Simulation summary

Al3P2As (P3m1) by GFN1-xTB (tight binding) -> elastic stiffness coefficient c44 29.73 GPa, Poisson's ratio (Voigt–Reuss–Hill average) 0.287, Vickers hardness HV from an empirical formula 5.200 GPa, longitudinal sound velocity vl (polycrystalline) 6.407 km/s, speed of sound (shear waves, polycrystal) 3.501 km/s, θD from elastic constants 418.3 K
La2TlAlO6 (P4/mmm) by PET-OMat-S (machine-learned potential) -> volume 13.5 Å3/atom
TiNbN2 (P4/mmm), +0.8% uniaxial strain along [001] by SCAN -> volume 10.2 Å3/atom
Sc2InAl3Mg3O12 (Cm), +1.5% biaxial strain in the (001) plane by r²SCAN -> calculated VBM–CBM gap 4.24 eV